First-principles data

Compound; Symmetry; Functional; Remark; Highest zone-center phonon [cm⁻¹]
CsYTe2; R-3m; DFT (LDA); without LO-TO splitting; 180